Simulation summary

indium gallium zinc oxide (P2/m, #10), Os_{Ga} defect, Ga and Zn ordered in rows, charge +2, spin 1/2, about Cs symmetry, nucleus: In with 6 O at 2.13 to 2.26 Å, 3.68 Å from the atom with the most spin, mean of 2 alike by r2SCAN on HSE06 geometries (remark: the sign means little, as η is near 1) → CQ(¹¹⁵In) 149 MHz
c-diindium trioxide, V_{In}–Ti_{In} complex, charge -1, spin 1/2, on the In site with 6 O at a mean 2.18 Å and the In site with 6 O at a mean 2.19 Å, about C1 symmetry, nucleus: In with 6 O at 2.11 to 2.23 Å, 2.23 Å from the atom with the most spin by r2SCAN on HSE06 geometries (remark: this charge is never the stable one) → CQ(¹¹⁵In) 139 MHz, net unpaired spin inside the atomic Voronoi polyhedron -0.006 electrons